First-principles data

transition-state theory on rev-vdW-DF2//r2SCAN+rVV10 run on Ge(111) with a monolayer of H (one on each outermost Ge atom), etch step (*Ge)GeH(OH)2 + H2O(g) → *GeH + GeH(OH)3(g) (H2O breaking the last Ge-Ge back bond), lateral cell size: 1.25 nm² (remark: r2SCAN+rVV10 missed its lab check on barriers) finished: base-10 logarithm of the reaction rate in s⁻¹ per unoccupied site, starting from the gaseous reactant at 1 Torr and 25 °C = -16.9, base-10 logarithm of the reaction rate in s⁻¹ per unoccupied site, starting from the gaseous reactant at 1 Torr and 250 °C = -8.6, base-10 logarithm of the reaction rate in s⁻¹ per unoccupied site, starting from the gaseous reactant at 1 Torr and 600 °C = -4.1, log10 k (k in s⁻¹, reaction from the adsorbed state, 25 °C) = -12.4, log10 k (k in s⁻¹, reaction from the adsorbed state, 250 °C) = -1.7, log10 k (k in s⁻¹, reaction from the adsorbed state, 600 °C) = 4.0
r2SCAN meta-GGA run on Be-doped GaAlAs₂ (P-4m2, 3.12% of Ga sites substituted, 3.4×10²⁰ cm⁻³), ordered alloy, periodically repeated neutral dopants, lattice constants fixed at the undoped r2SCAN values, no SOC (remark: the same calculation in HSE06 missed its lab check) finished: Burstein–Moss shift of the undoped host at the same hole concentration in the rigid-band approximation = 0.169 eV, conductivity effective mass of the undoped host with the same number of holes in the rigid-band model = 0.467 m₀, unscreened free-carrier plasma energy from rigid emptying of the undoped host's valence bands to the same hole concentration = 1.00 eV